Calculations on polar orthorhombic (Pca21) ZrO2 with Ca on 3.12% of the cation sites and compensating vacancies on 1.56% of the O sites (clamped to the polar phase's (001) plane at +2% biaxial strain, in its own lowest orientation, one quasi-random Zr31CaO63 cell) with r2SCAN+rVV10 yield a unit-cell volume per cation site of 34.78 Å³ and an in-plane film stress, averaged over the two in-plane directions (tensile > 0) of 5.5 GPa.
Calculations on wurtzite GaN with Sc on 16.7% of the cation sites ((0001) film at 0% biaxial strain, one quasi-random Ga40Sc8N48 cell, lowest unconstrained path found for polarization reversal in 48 formula units) with r2SCAN+rVV10 yield a volume per cation site at the transition state of 23.94 Å³, a transition-state c/a ratio of 1.633 and a calculated band gap (at the transition state) of 2.4 eV.
Calculations on In-doped wurtzite GaN with In on 16.7% of cation sites (0 GPa, Ga40In8N48 quasirandom supercell, single configuration) with r2SCAN+rVV10 yield a unit-cell volume per cation site of 23.86 Å³, a c/a of 1.625 and an internal parameter u averaged over the cell of 0.3773.
Calculations on P42/nmc tetragonal ZrO2 containing 12.5% yttrium and 6.25% tungsten on the metal sites (0 GPa, Zr26Y4W2O64 quasirandom supercell, single configuration) with r2SCAN+rVV10 (remark: the tetragonal cell is distorted, and is tetragonal only on average) yield a unit-cell volume per cation site of 34.25 Å³.
Calculations on wurtzite Al0.67Sc0.33N with substitutional Si (4.17% of cations) and substitutional C (4.17% of anions) (0 GPa, Al30Sc16Si2C2N46 quasirandom supercell, single configuration) with r2SCAN+rVV10 yield a unit-cell volume per cation site of 22.98 Å³, a c/a of 1.525 and an internal parameter u averaged over the cell of 0.3970.
With r2SCAN+rVV10, we obtain for polar orthorhombic (Pca21) Hf0.5Zr0.5O2 with Ge on 6.25% of the cation sites and Ti on 6.25% of the cation sites (stress-free, one quasi-random Hf14Zr14Ge2Ti2O64 cell) a unit-cell volume per cation site of 33.17 Å³ and a mean anion polar displacement (fluorite reference) of 0.227 Å.
With r2SCAN+rVV10, we obtain for ZrO2 + 6.25 at.% Al (cation basis), orthorhombic Pbca, antipolar, with 1.56% of O sites empty to balance the dopant charge (on a (111) polar-phase template at +3% epitaxial strain, in its own energetically favored orientation, one Zr30Al2O63 quasirandom configuration) a unit-cell volume per cation site of 34.67 Å³ and an in-plane film stress, averaged over the two in-plane directions (tensile > 0) of 8.9 GPa.
Calculations on polar orthorhombic (Pca21) HfO2 with uncompensated vacancies on 4.69% of the O sites (stress-free, Hf32O61 cell, lowest unconstrained path found for polarization reversal in 32 formula units) with r2SCAN+rVV10 (remark: the saddle is unconfirmed) yield a volume per cation site at the transition state of 32.55 Å³ and a calculated band gap (at the transition state) of 1.4 eV.
With r2SCAN+rVV10, we obtain for (Mg, V)-codoped w-AlN with Mg on 25% and V on 12.5% of cation sites (0 GPa, Al30Mg12V6N48 quasirandom supercell, single configuration) a unit-cell volume per cation site of 21.98 Å³, a c/a of 1.580 and an internal parameter u averaged over the cell of 0.3846.
With r2SCAN+rVV10, we obtain for (Ca, Ta)-codoped w-GaN with Ca on 25% and Ta on 12.5% of cation sites (zero pressure, single Ga30Ca12Ta6N48 SQS realization, lowest switching path found with all atoms free to move independently, 48 f.u.) a volume per cation site at the transition state of 26.62 Å³, a transition-state c/a ratio of 1.622 and a calculated band gap (at the transition state) of 1.5 eV.
With r2SCAN+rVV10, we obtain for P42/nmc-phase Hf0.5Zr0.5O2 whose cation sites are 6.25% Lu and whose O sites are 1.56% vacant, the vacancies compensating the dopant (on a (001) polar-phase template at -2% epitaxial strain, in its own energetically favored orientation, one Hf15Zr15Lu2O63 quasirandom configuration) a unit-cell volume per cation site of 32.61 Å³ and an in-plane film stress, averaged over the two in-plane directions (tensile > 0) of -7.2 GPa.
With r2SCAN+rVV10, we obtain for Pca2₁ ZrO2 with Sc on 6.25% and Ta on 6.25% of the cation sites (zero external stress, one special quasi-random Zr28Sc2Ta2O64 cell, domain-wall-free switching with interchange of the spacer and polar layers) (remark: another path to the same state is lower) a volume per cation site at the transition state of 36.02 Å³ and a calculated band gap (at the transition state) of 4.7 eV.
With r2SCAN+rVV10, we obtain for layered hexagonal (flat-constrained) Al0.83Sc0.17N anion-doped with O on 12.5% of anion sites and charge-compensated by vacancies on 4.17% of cation sites (0 GPa, Al38Sc8N42O6 quasirandom supercell, single configuration) a unit-cell volume per cation site of 20.50 Å³ and a c/a of 1.248.
With r2SCAN+rVV10, we obtain for orthorhombic Pca2_1 ZrO2 with Gd and Ti on 6.25% and 3.12% of the cation sites and compensating V_O on 1.56% of the O sites (zero pressure, single Zr29Gd2TiO63 SQS realization, lowest switching path found with all atoms free to move independently, 32 f.u.) (remark: 4f levels left out) a volume per cation site at the transition state of 34.27 Å³ and a calculated band gap (at the transition state) of 3.3 eV.
Calculations on B-doped wurtzite AlN with B on 8.33% of cation sites (0 GPa, Al44B4N48 quasirandom supercell, single configuration) with r2SCAN+rVV10 yield a unit-cell volume per cation site of 19.91 Å³, a c/a of 1.603 and an internal parameter u averaged over the cell of 0.3816.
Calculations on polar Pca2₁ ZrO2 containing Ba on 3.12% of cation sites together with compensating O-site vacancies on 1.56% of O sites ((001) film, εxx = εyy = +2%, single SQS cell (Zr31BaO63)) with r2SCAN+rVV10 yield a unit-cell volume per cation site of 35.20 Å³, a mean anion polar displacement (fluorite reference) of 0.261 Å and an in-plane film stress, averaged over the two in-plane directions (tensile > 0) of 7.4 GPa.
With r2SCAN+rVV10, we obtain for tetragonal (P42/nmc) Hf0.5Zr0.5O2 (clamped to the polar phase's (011) plane at -2% biaxial strain, in its own lowest orientation, one quasi-random Hf16Zr16O64 cell) a unit-cell volume per cation site of 32.76 Å³ and an in-plane film stress, averaged over the two in-plane directions (tensile > 0) of -4.9 GPa.
With r2SCAN+rVV10, we obtain for Pca2₁ HfO2 with an uncompensated oxygen-vacancy concentration of 3.12% of the O sublattice ((001) film at 0% biaxial strain, Hf32O62 cell, uniform polarization reversal with oxygen crossing the cation planes, through Pbcm) a volume per cation site at the transition state of 31.85 Å³ and a calculated band gap (at the transition state) of 2.1 eV.
Calculations on polar orthorhombic (Pca21) ZrO2 with Ti on 6.25% of the cation sites ((001) film at +1% biaxial strain, one quasi-random Zr30Ti2O64 cell, lowest unconstrained path found for polarization reversal in 32 formula units) with r2SCAN+rVV10 yield a volume per cation site at the transition state of 34.46 Å³ and a calculated band gap (at the transition state) of 3.6 eV.
Calculations on In-doped wurtzite Ga0.75Sc0.25N with In on 12.5% of cation sites (0 GPa, Ga30Sc12In6N48 quasirandom supercell, single configuration) with r2SCAN+rVV10 yield a unit-cell volume per cation site of 24.96 Å³, a c/a of 1.590 and an internal parameter u averaged over the cell of 0.3835.
With r2SCAN+rVV10, we obtain for wurtzite GaN with Gd on 16.7% of the cation sites (stress-free, one quasi-random Ga40Gd8N48 cell) a unit-cell volume per cation site of 24.69 Å³, a c/a of 1.601 and an internal parameter u averaged over the cell of 0.3814.
With r2SCAN+rVV10, we obtain for P42/nmc-phase Hf0.5Zr0.5O2 whose cation sites are 12.5% La and whose O sites are 3.12% vacant, the vacancies compensating the dopant (on a (111) polar-phase template at -2% epitaxial strain, in its own energetically favored orientation, one Hf14Zr14La4O62 quasirandom configuration) (remark: the tetragonal cell is distorted, and is tetragonal only on average) a unit-cell volume per cation site of 34.29 Å³ and an in-plane film stress, averaged over the two in-plane directions (tensile > 0) of -2.9 GPa.
With r2SCAN+rVV10, we obtain for polar Pca2₁ HfO2 containing Ca on 6.25% of cation sites together with compensating O-site vacancies on 3.12% of O sites (0 GPa, one Hf30Ca2O62 quasirandom supercell, spatially uniform +P to −P switching, cross-plane oxygen motion through Pbcm) a volume per cation site at the transition state of 32.88 Å³ and a calculated band gap (at the transition state) of 3.9 eV.
Calculations on polar Pca2₁ ZrO2 containing Sc on 6.25% of cation sites together with compensating O-site vacancies on 1.56% of O sites ((001) film, -1% biaxial strain, Zr30Sc2O63 SQS cell, homogeneous polarization switching with polar and spacer layers interchanged) with r2SCAN+rVV10 yield a volume per cation site at the transition state of 33.43 Å³ and a calculated band gap (at the transition state) of 4.2 eV.